Simulation summary

| Formula | Space group | Functional | Result |
|---|---|---|---|
| rubidium trifluoromethoxide | P2<sub>1</sub>/c | HSE06 | calculated band gap 8.31 eV |
| Sr<sub>2</sub>Zn<sub>2</sub>GeSi | P-6m2 | r2SCAN | wavelength (dip in reflectance) 410 nm; reflectance (dip in reflectance) 33 % |